Simulation summary

Within PBEsol at r²SCAN's lattice, the N–H complex (N$_{\mathrm{O}}$–H$_{\mathrm{i}}$) in C-type Y$_{2}$O$_{3}$ (charge 0, C1 symmetry, local vibrational mode: the 3rd highest of 3, a bend or wag of H across its bond to N) is found to have a harmonic wavenumber of 700 cm-1.
Within PBE0-D3(BJ)/SMD//B3LYP-D4, the TiF$_{3}$-NH$_{2}$ + H$_{3}$O⁺ acid hydrolysis reaction (aq, Ti–N cleavage, cluster model of oxidized Ti nitride surface) (with 3 extra water molecules treated explicitly, 1 mol L⁻¹ etchant, via hydrolysis) (remark: this method missed its lab check; the metal has fewer neighbors than in many solids, so may react far more easily than its film; the metal may hold too few waters; ωB97M-V's barriers on metals are below measured ones) is found to have a Gibbs energy barrier at 25 °C (largest rise from the reactants or any minimum reached first) of 70.9 kJ/mol and a log10 of the Eyring rate per bond in s⁻¹ (25 °C, 1 mol/L of etchant) of 0.4.
HfO$_{2}$ (polar orthorhombic Pca2₁) doped with Lu on 6.25% of the cation sublattice and charge-balanced by vacancies on 1.56% of O sites (+2% biaxially strained (111) film, disorder represented by a single Hf$_{30}$Lu$_{2}$O$_{63}$ SQS, concerted polarization flip, polar and spacer layers exchanging roles) was studied in r²SCAN+rVV10 (remark: not checked against measurements), where its energy of the reversed state relative to the start, with the dopants left in place equals 6.8 meV per formula unit, its spontaneous polarization (half the charge switched along c) equals 43.5 μC/cm² and its spontaneous polarization (normal to the film) equals 24.7 μC/cm².
GaN(0001) with every outermost Ga singly capped (NH$_{2}$:NH$_{3}$ = 3:1), following NH$_{2}$ → Cl ligand exchange at 1.0 nm⁻² (simulation cell with a 1.05 nm² cross-section parallel to the surface) was studied in r²SCAN+rVV10 (remark: the polar slab has an unscreened field), where its mean Bader charge before the modification (surface Ga bonded to 1 Cl of the added atoms) equals 1.69 e, its mean Bader charge after the modification (surface Ga bonded to 1 Cl of the added atoms) equals 1.65 e, its mean length of the intact back bonds to N before the modification (surface Ga bonded to 1 Cl of the added atoms) equals 1.948 Å and its mean length of the intact back bonds to N after the modification (surface Ga bonded to 1 Cl of the added atoms) equals 1.919 Å.
Zn randomly substituted for Si in NiSi (space group Pnma, no. 62) (12% of Si sites, equivalent to 6.2 per 100 total lattice sites) was studied in DFT (PBEsol) (remark: a cell changed shape, which a film might not allow), where its root-mean-square displacement of the atoms from their lattice sites equals 0.11 Å and its largest principal strain against the perfect crystal at equal volume (in any cell, uncertain by up to 2 points) equals 5.3 %.
Within PBEsol on r²SCAN geometries, Sc migration by the vacancy mechanism in Pd2Si (space group P-62m) (on Pd's site, paired with a vacancy of Pd) (remark: not checked against measurements; activation energies built on it missed their lab check) is found to have a migration barrier (within the (001) plane) of 1.39 eV, a upper bound on the migration barrier (in all three dimensions) of 2.10 eV and a top of the highest hop in which the guest moves (above the lowest guest-vacancy pair) of 1.19 eV.
SiI$_{2}$ on δ-Ni$_{2}$Si(100) in the b < a < c setting, Ni-terminated, precovered with Si (13.4 nm⁻²) (1.05 nm² of surface per periodic cell) was studied in RPBE//rev-vdW-DF2 (remark: the same calculation in rev-vdW-DF2 missed its lab check on clean surfaces; the surface itself rearranges), where its adsorption energy (negative if bound) equals -1.41 eV.
An ordered monolayer of the alkyne C14H26 (R-C≡CH → RCC* + ½ H2, R = dodecyl) on bare Ag(111) was studied in optB88-vdW on rev-vdW-DF2 geometries (remark: this kind of calculation missed its lab check), where its packing density with the lowest energy per molecule (out of 3.97, 4.63 and 5.56) equals 4.63 molecules/nm².
an unsupported (011) nanosheet comprising 8 cationic layers of orthorhombic Pca21-Hf$_{0.5}$Zr$_{0.5}$O$_{2}$ (3 HCl adsorbed for every 37 Å² of each face, alternately stacked Hf and Zr planes, polar direction parallel to c) was studied in r²SCAN+rVV10 (remark: not checked against measurements; it may have no barrier to the lower form; some molecules are loosely bound and turn easily; sensitive to the arrangement of H; only metastable; the k-mesh can miss a band edge), where its ionisation energy (polarization's positive face) equals 6.87 eV, its electron affinity (polarization's negative face) equals 4.51 eV and its calculated band gap (counting any surface states) equals 2.97 eV.
In on Ge's site next to Sb on Ge's site in diamond-cubic Ge (space group Fd-3m) (at the measured lattice, charge 0, atom: Ge with 3 Ge at 2.42 to 2.43 Å and 1 In at 2.54 Å, 2.5 Å from the defect) was studied in r²SCAN ΔSCF (remark: such values missed their lab check; one k-point can split like atoms by about 0.3 eV), where its core-level Ge 2p binding-energy shift (relative to the perfect crystal) equals -0.38 eV, its initial-state part of the Ge 2p shift (relative to the perfect crystal) equals -0.35 eV and its final-state (screening) part of the Ge 2p shift (relative to the perfect crystal) equals -0.03 eV.
The reaction Si-C + HCl → Si-Cl + H-C of one molecule with one Si-C bond in amorphous Si$_{40}$C$_{44}$H$_{60}$ (SiC:H, [H] = 42 at.%) (on average for 3 bonds taken as representative) was studied in rev-vdW-DF2 on r²SCAN+rVV10 geometries (remark: the same calculation in r2SCAN+rVV10 missed its lab check on reaction energies; the glass is a bond-switching model; many such bonds gave no path), where its reaction energy (from the free gas and the empty glass, negative if favourable) equals 0.90 eV.
Within PBEsol with a finer k-mesh on r²SCAN+rVV10 geometries, an orthorhombic (Pca2_1) Hf$_{0.5}$Zr$_{0.5}$O$_{2}$(001) ferroelectric capacitor with Ag(111) electrodes at zero bias (monodomain ordered-alloy ferroelectric 8 cation layers thick, fcc Ag constrained to its in-plane lattice, abrupt interfaces, polarization with respect to Fm-3m fluorite) (remark: the same calculation in HSE06 missed its lab check) is found to have an electron barrier (interface that the polarization points toward) of 2.01 eV and a hole barrier (interface that the polarization points toward) of 2.03 eV.
Within RPBE on r²SCAN+rVV10 geometries, the short-circuited ZrB$_{2}$(0001)/Pca2_1-ZrO$_{2}$(001)/ZrB$_{2}$(0001) heterostructure with each electrode terminated by its B plane (monodomain ferroelectric 8 cation layers thick, AlB$_{2}$-phase ZrB$_{2}$ strained to be commensurate with it, sharp interfaces, zero of polarization at cubic fluorite) (remark: the same calculation in r2SCAN+rVV10 missed its lab check; includes any change in the interface's bonding) is found to have a change in the electron barrier on polarization switching (pointing away from the electrode minus toward it) of -0.48 eV.
An O atom (bonded to 1 In and 2 Ga at 1.86 to 2.22 Å) in amorphous InGaO_x (In/Ga = 1/5) (non-defective cell, melt-quench realization 6) was studied in LAK on r²SCAN geometries (remark: such values missed their lab check; a learned potential made the glass), where its quadrupole coupling C_Q of ¹⁷O equals 4.56 MHz.
an extra Ag atom in organosilicate glass (SiCOH) with CH2 as a quarter of its bridges (charge 0, mean over cells) was studied in DFT (r2SCAN) (remark: the glass is a bond-switching model), where its Bader charge of Ag (at the transition state of migration) equals 0.09 e, its net spin moment (at the transition state of migration) equals 1 μB, its distance from Ag to its nearest atom (at the transition state of migration) equals 2.13 Å and its strain energy of the glass (at the transition state of migration) equals 0.11 eV.
a shorted capacitor of tetragonal (P4mm) PbZr0.5Ti0.5O3 (001) between NbO2-ended SrNbO3(001) electrodes (17 cation planes thick, ending in PbO, ordered alloy, cubic perovskite SrNbO3 strained to fit the film, abrupt single-domain model) was studied in r²SCAN+rVV10 (remark: this method missed its lab check; sensitive to spin; carriers spilled into the film in r2SCAN+rVV10, so barriers and fields reflect a pinned band edge, not the interface; electrons in the film probably pin an interface's barrier; includes any change in the interface's bonding), where its change in the electron barrier on polarization switching (pointing away from the electrode minus toward it) equals 0.47 eV.
The reaction N-H* + Ti(NMe2)4 → N-Ti(NMe2)3* + HNMe2 (first ligand exchange) on (10-10)-oriented AlN functionalized with a single NH$_{2}$ at every surface Al site and a single H at every surface N site (calculated in a cell of 0.93 square nanometers) was studied in RPBE//r²SCAN+rVV10 (remark: r2SCAN+rVV10 missed its lab check on barriers; other bonds change too; the path ends above the lowest product, and the step's own rise may be far lower), where its overall barrier (largest rise from any state to a later one, desorption included) equals 1.95 eV.
Within r²SCAN+rVV10, isolated Mn(ads) at step B (triangular microfacet) of Ir(111) (remark: this method missed its lab check on barriers) is found to have a hopping barrier on the upper terrace of 0.183 eV, a hopping barrier along the step's foot of 0.386 eV, a barrier for descending the step by a hop, from its upper edge of 0.442 eV, a Ehrlich-Schwoebel barrier by a hop (descent saddle less terrace saddle) of 0.323 eV, a barrier for descending the step by exchange, from its upper edge of 0.961 eV and a Ehrlich-Schwoebel barrier by exchange (descent saddle less terrace saddle) of 0.842 eV.
Within DFT (r2SCAN), an O atom (bonded to 3 In; to 4 In without the defect; 3.39 Å from the defect) at interstitial H (charge +1; as a hydroxyl; nearest metals Ga at 2.3 Å, In at 2.5 Å, Ga at 2.8 Å, In at 2.9 Å and Zn at 3.0 Å) in amorphous In-Ga-Zn-O (In:Ga:Zn = 5:1:3) (remark: such values missed their lab check; a learned potential made the glass; includes a lasting rearrangement of the glass) is found to have a quadrupole coupling C_Q of ¹⁷O of 4.41 MHz and a field-gradient asymmetry η of 0.48.
Within PBEsol on r²SCAN+rVV10 geometries, a free-standing (101) slab of monoclinic (P21/c) ZrO$_{2}$ with 8 cation layers (3 H$_{2}$O adsorbed on each surface per 42 Å² cell) (remark: not checked against measurements) is found to have an energy relative to the bulk monoclinic (P21/c) phase and free H2O at 0 K of -11.8 meV per cation.
Within r²SCAN+rVV10, a shorted capacitor of polar (Pca21) ZrO2 (111) between Ru(0001) electrodes (6 cation planes thick, hcp Ru strained to fit the film, abrupt single-domain model, polarization counted from cubic fluorite, with 1/2 O removed and 1/2 F added for each outermost cation at its top interface, at the bottom electrode) (remark: this method missed its lab check; includes any change in the interface's bonding) is found to have a change in the electron barrier on polarization switching (pointing away from the electrode minus toward it) of -0.28 eV and an effective screening length of -0.033 Å.
Within rev-vdW-DF2, an isolated Fe atom adsorbed on the bare (10-10) facet of wurtzite ZnO (no chemical reaction with the support) (remark: the same calculation in r2SCAN+rVV10 missed its lab check) is found to have a binding energy against the free atom (positive if bound) of 2.42 eV.
a missing oxygen atom with 2 added hydrogen atoms near the GaN(0001)/Al$_{2}$SiO$_{5}$ interface (Ga-face (0001) GaN/a-Al$_{2}$SiO$_{5}$ interface 1, 0.8 Å into the Al$_{2}$SiO$_{5}$) was studied in TASK (remark: one site in one model; a metastable level in HSE06; the passivant doesn't stay bonded at the defect; its depth differs with its charge; the same calculation in HSE06 missed its lab check), where its transition level above valence band of GaN (+4/+3) equals 1.63 eV.
gaseous Co(SiCl3)(CO)3 (name: tricarbonyl(trichlorosilyl)cobalt) was studied in binary-encounter-Bethe (BEB) theory on Hartree-Fock orbitals with an ωB97M-V threshold (remark: not checked against measurements; its ionization threshold is unsure), where its electron-impact ionization rate coefficient (Maxwellian electrons, kT = 2 eV) equals 3.7e-16 m³/s and its electron-impact ionization rate coefficient (Maxwellian electrons, kT = 3 eV) equals 3e-15 m³/s.